First-principles data

[r²SCAN] amorphous InGaZnO4 generated with a cooling rate of 270 K/ps, O atom (bonded to 1 In, 1 Ga and 1 Zn; 3.76 Å from the defect) at an O vacancy (charge +2; the missing O was bonded to 1 In and 2 Zn; nearest metals Zn at 2.6 Å, Zn at 2.7 Å, In at 3.1 Å, Zn at 3.5 Å and Ga at 3.6 Å) (remark: not checked against measurements; a learned potential made the glass; includes a lasting rearrangement of the glass; without the cell's charged background, about 0.2 eV higher per unit of positive charge; with the core hole its sign may differ): initial-state chemical shift of the O 1s binding energy from its mean in the defect-free film = -0.20 eV, initial-state O 1s core-level binding energy shift relative to the same atom in the defect-free structure = -0.14 eV
[r²SCAN] amorphous ternary oxide containing indium and zinc in a mole ratio of 1 to 3, O atom (bonded to 2 In and 2 Zn; 3.28 Å from the defect) at an O vacancy (charge 0; the missing O was bonded to 1 In and 3 Zn; nearest metals Zn at 1.6 Å, Zn at 1.8 Å, In at 1.9 Å, Zn at 3.1 Å and Zn at 3.2 Å) (remark: not checked against measurements; a learned potential made the glass; it may ionize in a larger cell; with the core hole its sign may differ): initial-state chemical shift of the O 1s binding energy from its mean in the defect-free film = -0.29 eV, initial-state O 1s core-level binding energy shift relative to the same atom in the defect-free structure = -0.21 eV
[r²SCAN] am-Ga2O3, O atom (bonded to 3 Ga; 2.64 Å from the defect) at an O vacancy holding one H (charge -1; as H on metal; the missing O was bonded to 3 Ga; nearest metals Ga at 1.7 Å, Ga at 1.8 Å, Ga at 2.5 Å, Ga at 3.0 Å and Ga at 3.7 Å) (remark: not checked against measurements; a learned potential made the glass; metals trap two of the electrons, and in HSE06 such forms are almost never as stable as charge +1; without the cell's charged background, about 0.2 eV higher per unit of positive charge; with the core hole its sign may differ): initial-state chemical shift of the O 1s binding energy from its mean in the defect-free film = -0.17 eV, initial-state O 1s core-level binding energy shift relative to the same atom in the defect-free structure = -0.26 eV
[r²SCAN] amorphous In-Ga oxide (In:Ga = 1:1), O atom (bonded to 1 In and 2 Ga; 3.84 Å from the defect) at an O vacancy holding two H (charge +2; as one H on metal and a hydroxyl; the missing O was bonded to 1 In and 2 Ga; nearest metals Ga at 1.6 Å, In at 2.1 Å, Ga at 2.7 Å, Ga at 3.0 Å and In at 3.2 Å) (remark: not checked against measurements; a learned potential made the glass; without the cell's charged background, about 0.2 eV higher per unit of positive charge; with the core hole its sign may differ): initial-state chemical shift of the O 1s binding energy from its mean in the defect-free film = -0.40 eV, initial-state O 1s core-level binding energy shift relative to the same atom in the defect-free structure = 0.29 eV
[r²SCAN] amorphous In-Ga oxide (In:Ga = 2:1), O atom (bonded to 1 In and 2 Ga; 3.53 Å from the defect) at interstitial H (charge -1; as a hydroxyl; nearest metals Ga at 2.4 Å, In at 2.5 Å, Ga at 2.6 Å, In at 2.6 Å and In at 2.7 Å) (remark: not checked against measurements; a learned potential made the glass; metals trap two of the electrons, and in HSE06 such forms are almost never as stable as charge +1; without the cell's charged background, about 0.2 eV higher per unit of positive charge; with the core hole its sign may differ): initial-state chemical shift of the O 1s binding energy from its mean in the defect-free film = 0.21 eV, initial-state O 1s core-level binding energy shift relative to the same atom in the defect-free structure = -0.16 eV
[r²SCAN] amorphous In-Ga-Zn oxide (In:Ga:Zn = 4:2:3), O atom (neighbours Zn at 1.93 Å (which has 3 O), Zn at 2.02 Å (4 O), In at 2.17 Å (4 O), In at 2.18 Å (5 O); 2.6 Å from the defect) at an O vacancy holding one H (charge +1; as H on metal; the missing O was bonded to 2 In and 1 Zn; nearest metals In at 2.0 Å, Zn at 2.1 Å, In at 2.1 Å, Ga at 3.5 Å and In at 3.5 Å) (remark: not checked against measurements; a learned potential made the glass; without the cell's charged background, about 0.2 eV higher per unit of positive charge; with the core hole its sign may differ): initial-state chemical shift of the O 1s binding energy from its mean in the defect-free film = 0.75 eV, initial-state O 1s core-level binding energy shift relative to the same atom in the defect-free structure = 0.68 eV
[r²SCAN] amorphous In-Zn oxide (In:Zn = 1:1), O atom (bonded to 3 In and 1 Zn; 3.52 Å from the defect) at interstitial H (charge +1; as a hydroxyl; nearest metals Zn at 2.4 Å, In at 2.5 Å, Zn at 2.6 Å, In at 2.7 Å and Zn at 2.7 Å) (remark: not checked against measurements; a learned potential made the glass; includes a lasting rearrangement of the glass; without the cell's charged background, about 0.2 eV higher per unit of positive charge; with the core hole its sign may differ): initial-state chemical shift of the O 1s binding energy from its mean in the defect-free film = -0.10 eV, initial-state O 1s core-level binding energy shift relative to the same atom in the defect-free structure = -0.05 eV
[r²SCAN] amorphous In-Ga-Zn-O (In:Ga:Zn = 2:1:2), O atom (bonded to 2 In and 2 Zn; 3.23 Å from the defect) at an O vacancy (charge 0; the missing O was bonded to 2 In and 2 Zn; nearest metals Zn at 1.6 Å, Zn at 1.7 Å, In at 1.9 Å, In at 2.6 Å and Ga at 3.4 Å) (remark: not checked against measurements; a learned potential made the glass; with the core hole its sign may differ): initial-state chemical shift of the O 1s binding energy from its mean in the defect-free film = -0.02 eV, initial-state O 1s core-level binding energy shift relative to the same atom in the defect-free structure = 0.02 eV
[r²SCAN] amorphous In-Ga-Zn-O (In:Ga:Zn = 1:3:6), O atom (bonded to 1 Ga and 3 Zn; to 1 Ga and 2 Zn without the defect; 2.63 Å from the defect) at interstitial H (charge -1; as H on metal; nearest metals Zn at 1.6 Å, Zn at 1.7 Å, Ga at 2.3 Å, Zn at 2.8 Å and In at 3.1 Å) (remark: not checked against measurements; a learned potential made the glass; usually not the lowest form at this charge; without the cell's charged background, about 0.2 eV higher per unit of positive charge; with the core hole its sign may differ): initial-state chemical shift of the O 1s binding energy from its mean in the defect-free film = -0.45 eV, initial-state O 1s core-level binding energy shift relative to the same atom in the defect-free structure = -0.23 eV
[r²SCAN] amorphous In-Ga-Zn-O (In:Ga:Zn = 2:1:3), O atom (bonded to 1 In, 1 Ga and 1 Zn; 2.57 Å from the defect) at interstitial H (charge -1; as H on metal; nearest metals Ga at 1.7 Å, Zn at 2.0 Å, Zn at 2.4 Å, Zn at 2.8 Å and Zn at 3.2 Å) (remark: not checked against measurements; a learned potential made the glass; usually not the lowest form at this charge; without the cell's charged background, about 0.2 eV higher per unit of positive charge; with the core hole its sign may differ): initial-state chemical shift of the O 1s binding energy from its mean in the defect-free film = -0.61 eV, initial-state O 1s core-level binding energy shift relative to the same atom in the defect-free structure = -0.36 eV
[r²SCAN] amorphous In-Ga-Zn-O (In:Ga:Zn = 3:1:1), O atom (bonded to 1 In, 2 Ga and 1 Zn; to 2 Ga and 1 Zn without the defect; 2.73 Å from the defect) at an O vacancy holding one H (charge -1; as H on metal; the missing O was bonded to 2 In and 1 Ga; nearest metals Ga at 1.9 Å, In at 2.2 Å, In at 2.5 Å, In at 3.5 Å and In at 3.7 Å) (remark: not checked against measurements; a learned potential made the glass; it may ionize in a larger cell; metals trap two of the electrons, and in HSE06 such forms are almost never as stable as charge +1; without the cell's charged background, about 0.2 eV higher per unit of positive charge; with the core hole its sign may differ): initial-state chemical shift of the O 1s binding energy from its mean in the defect-free film = 0.40 eV, initial-state O 1s core-level binding energy shift relative to the same atom in the defect-free structure = -0.34 eV
[r²SCAN] amorphous In-Ga oxide (In:Ga = 3:1), O atom (bonded to 2 In and 1 Ga; 2.72 Å from the defect) at interstitial H (charge +1; as a hydroxyl; nearest metals In at 2.8 Å, Ga at 2.9 Å, In at 2.9 Å, In at 3.1 Å and In at 3.1 Å) (remark: not checked against measurements; a learned potential made the glass; includes a lasting rearrangement of the glass; without the cell's charged background, about 0.2 eV higher per unit of positive charge; with the core hole its sign may differ): initial-state chemical shift of the O 1s binding energy from its mean in the defect-free film = -0.23 eV, initial-state O 1s core-level binding energy shift relative to the same atom in the defect-free structure = -0.09 eV
[r²SCAN] amorphous ternary oxide containing indium and gallium in a mole ratio of 1 to 2, O atom (bonded to 3 Ga; 2.81 Å from the defect) at an O vacancy holding two H (charge 0; as two H on metals; the missing O was bonded to 1 In and 2 Ga; nearest metals Ga at 1.9 Å, In at 2.4 Å, In at 3.1 Å, Ga at 3.3 Å and Ga at 3.4 Å) (remark: not checked against measurements; a learned potential made the glass; includes a lasting rearrangement of the glass; with the core hole its sign may differ): initial-state chemical shift of the O 1s binding energy from its mean in the defect-free film = 0.29 eV, initial-state O 1s core-level binding energy shift relative to the same atom in the defect-free structure = -0.09 eV
[r²SCAN] amorphous In-Ga-Zn-O (In:Ga:Zn = 1:1:4), O atom (bonded to 1 In, 1 Ga and 2 Zn; 2.97 Å from the defect) at an O vacancy holding one H (charge +1; as H on metal; the missing O was bonded to 1 In and 2 Zn; nearest metals Zn at 1.8 Å, In at 2.0 Å, Zn at 3.0 Å, Zn at 3.1 Å and Ga at 3.1 Å) (remark: not checked against measurements; a learned potential made the glass; without the cell's charged background, about 0.2 eV higher per unit of positive charge; with the core hole its sign may differ): initial-state chemical shift of the O 1s binding energy from its mean in the defect-free film = 0.77 eV, initial-state O 1s core-level binding energy shift relative to the same atom in the defect-free structure = 0.04 eV
[r²SCAN] amorphous In-Ga-Zn-O (In:Ga:Zn = 3:1:2), O atom (bonded to 1 In, 1 Ga and 2 Zn; 2.70 Å from the defect) at interstitial H (charge -1; as H on metal; nearest metals Zn at 1.7 Å, In at 1.9 Å, In at 2.8 Å, Zn at 3.0 Å and Zn at 3.2 Å) (remark: not checked against measurements; a learned potential made the glass; usually not the lowest form at this charge; includes a lasting rearrangement of the glass; without the cell's charged background, about 0.2 eV higher per unit of positive charge; with the core hole its sign may differ): initial-state chemical shift of the O 1s binding energy from its mean in the defect-free film = 0.38 eV, initial-state O 1s core-level binding energy shift relative to the same atom in the defect-free structure = 0.07 eV
[r²SCAN] amorphous In-Ga-Zn-O (In:Ga:Zn = 1:1:2), O atom (neighbours Ga at 1.86 Å (which has 4 O), Zn at 1.91 Å (4 O), In at 2.13 Å (3 O); 3.41 Å from the defect) at an O vacancy (charge 0; the missing O was bonded to 1 In, 1 Ga and 2 Zn; nearest metals In at 1.5 Å, Zn at 2.2 Å, Zn at 2.3 Å, Ga at 2.7 Å and Zn at 3.5 Å) (remark: not checked against measurements; a learned potential made the glass; with the core hole its sign may differ): initial-state chemical shift of the O 1s binding energy from its mean in the defect-free film = -0.32 eV, initial-state O 1s core-level binding energy shift relative to the same atom in the defect-free structure = -0.68 eV
[PBEsol on HSE06 geometries] a-Al2O3/a-InGaZn4O7 stack, model's only O atom bonded to three In, one Ga and one Zn in the amorphous InGaZn4O7 in a stack (remark: atoms' shifts narrowly missed their lab check; one small model of the interface): initial-state O 1s core-level shift relative to the mean line inside amorphous InGaZn4O7 = 0.32 eV
[r²SCAN] amorphous In-Ga-Zn-O (In:Ga:Zn = 1:2:1), O atom (bonded to 2 In and 2 Ga; 3.47 Å from the defect) at an O vacancy holding one H (charge -1; as H on metal; the missing O was bonded to 1 In, 2 Ga and 1 Zn; nearest metals Ga at 1.8 Å, In at 2.0 Å, In at 2.2 Å, Zn at 2.5 Å and In at 3.2 Å) (remark: not checked against measurements; a learned potential made the glass; the structure isn't a minimum in HSE06; metals trap two of the electrons, and in HSE06 such forms are almost never as stable as charge +1; without the cell's charged background, about 0.2 eV higher per unit of positive charge; with the core hole its sign may differ): initial-state chemical shift of the O 1s binding energy from its mean in the defect-free film = -0.26 eV, initial-state O 1s core-level binding energy shift relative to the same atom in the defect-free structure = -0.22 eV
[r²SCAN] amorphous In-Ga-Zn-O (In:Ga:Zn = 1:3:2), O atom (bonded to 1 In, 1 Ga and 2 Zn; 3.04 Å from the defect) at an O vacancy holding one H (charge -1; as H on metal; the missing O was bonded to 1 Ga and 3 Zn; nearest metals Ga at 1.6 Å, Zn at 1.6 Å, Ga at 2.0 Å, Ga at 3.2 Å and Ga at 3.3 Å) (remark: not checked against measurements; a learned potential made the glass; it may ionize in a larger cell; metals trap two of the electrons, and in HSE06 such forms are almost never as stable as charge +1; without the cell's charged background, about 0.2 eV higher per unit of positive charge; with the core hole its sign may differ): initial-state chemical shift of the O 1s binding energy from its mean in the defect-free film = -0.14 eV, initial-state O 1s core-level binding energy shift relative to the same atom in the defect-free structure = 0.04 eV
[r²SCAN] amorphous In-Ga-Zn-O (In:Ga:Zn = 4:1:1), O atom (neighbours Zn at 1.93 Å (which has 4 O), In at 2.07 Å (5 O), In at 2.16 Å (5 O); 2.56 Å from the defect) at interstitial H (charge -1; as H on metal; nearest metals In at 1.9 Å, Zn at 2.0 Å, In at 2.0 Å, Ga at 3.2 Å and In at 3.5 Å) (remark: not checked against measurements; a learned potential made the glass; usually not the lowest form at this charge; without the cell's charged background, about 0.2 eV higher per unit of positive charge; with the core hole its sign may differ): initial-state chemical shift of the O 1s binding energy from its mean in the defect-free film = -0.58 eV, initial-state O 1s core-level binding energy shift relative to the same atom in the defect-free structure = -0.30 eV
[r²SCAN] amorphous ternary oxide containing gallium and zinc in a mole ratio of 1 to 1, O atom (of a hydroxyl; neighbours Zn at 1.95 Å (which has 4 O), Zn at 1.95 Å (4 O), Zn at 2.35 Å (4 O); H at 0.970 Å; 0.97 Å from the defect) at interstitial H (charge +1; as a hydroxyl; nearest metals Zn at 2.3 Å, Zn at 2.4 Å, Zn at 2.5 Å, Zn at 2.8 Å and Zn at 3.2 Å) (remark: not checked against measurements; a learned potential made the glass; without the cell's charged background, about 0.2 eV higher per unit of positive charge; with the core hole its sign may differ): initial-state chemical shift of the O 1s binding energy from its mean in the defect-free film = 1.03 eV, initial-state O 1s core-level binding energy shift relative to the same atom in the defect-free structure = 2.10 eV
[r²SCAN] amorphous ternary oxide containing gallium and zinc in a mole ratio of 5 to 1, O atom (bonded to 3 Ga; 3.10 Å from the defect) at interstitial H (charge +1; as a hydroxyl; nearest metals Ga at 2.3 Å, Ga at 2.4 Å, Zn at 2.4 Å, Ga at 2.7 Å and Ga at 2.8 Å) (remark: not checked against measurements; a learned potential made the glass; without the cell's charged background, about 0.2 eV higher per unit of positive charge; with the core hole its sign may differ): initial-state chemical shift of the O 1s binding energy from its mean in the defect-free film = 0.64 eV, initial-state O 1s core-level binding energy shift relative to the same atom in the defect-free structure = -0.09 eV